Q: What does PET-MAD-S 1.6 (machine-learned potential) give for orthorhombic HfMo2TiW2 [Imm2, orthorhombic] (remark: without LO-TO splitting)?
A: The highest Γ-point phonon frequency is 326 cm-1.

Q: What does revPBE+D3(BJ) give for SnGeSSe3 [P3m1] (+2% uniaxial strain along [1-100]) (remark: doubtful: it relaxed to a cell whose proportions differ from the given one's by over 8%)?
A: The atomic volume is 22.5 Å³ per atom.

Task: estimate the PBE+D3(BJ) result for rhombohedral Cd2ClP [R3m, rhombohedral].
Answer: volumetric mass density 4.385 g/cm3, ⟨d_NN⟩ 2.538 Å, a-axis lattice constant 4.310 Å, lattice parameter c 20.57 Å and mean bond length between the P site and its 4 nearest neighbours 2.485 Å

Task: estimate the SevenNet-0 (machine-learned potential) result for cubic C5Ge3 [P-43m, cubic].
Answer: G_H 123.9 GPa, modulus of elasticity (Hill average) 321.1 GPa, elastic stiffness constant C11 358.7 GPa, elastic stiffness constant C12 213.6 GPa, elastic stiffness constant C44 177.3 GPa and Hill-averaged Poisson ratio 0.296

Task: estimate the DFT (PBEsol) result for tetragonal InN4Sc2Y [P4mm, tetragonal] (-2.25% biaxial strain in the (001) plane).
Answer: strain energy per atom 14.10 meV/atom and average in-plane stress (tensile positive) -8.217 GPa

Q: What does MACE-MPA-0 (machine-learned potential) give for rhombohedral AlIn3O6 [R-3, rhombohedral] (R3 order with 12% unlike pairs)?
A: The formation energy per atom is -2.02 eV/atom.

Q: What does PBE+U give for monoclinic Ag5CoO8Si2 [C2, monoclinic]?
A: The formation energy per atom is -1.50 eV/atom.

Task: estimate the MACE-MPA-0 (machine-learned potential) result for ZrWSi2 [Pmmm].
Answer: atomic volume 15.9 Å³ per atom

Task: estimate the DFT (PBE) result for orthorhombic Ni3PtSi4 [Pmc21, orthorhombic] (-2% uniaxial strain along [100]).
Answer: atomic volume 12.9 Å³ per atom

Task: estimate the HSE06@PBE result for monoclinic Cd3O8Zn5 [Pm, monoclinic].
Answer: calculated minimum vertical band gap 1.667 eV

Task: estimate the PET-OMAD-S (machine-learned potential) result for IrCuAl4 [P4/mmm].
Answer: atomic volume 16.5 Å³ per atom

Q: What does PBE+U give for orthorhombic CuMnO4P [Cmcm, orthorhombic]?
A: The atomic volume is 11.2 Å³ per atom.